compound  space group  theory  electron effective mass [m_e]
KCuZrSe3  Cmmm  DFT (r2SCAN)  0.53
ZnIn2SeS2  P3m1, no. 156  r2SCAN+rVV10  0.16
Ca3Al2As4  C2/c, no. 15  r2SCAN+rVV10  0.93
SrSiO3  Pm-3m  DFT (r2SCAN)  0.35
Cs2PdI2Cl4  I4/mmm  DFT (r2SCAN)  0.25
ZrGeTe3Se  P2_1/m, no. 11  DFT (r2SCAN)  0.26
AgAuBr2  Pccm  DFT (r2SCAN)  0.44
Li8ZrO6  R-3, no. 148  DFT (r2SCAN)  2.98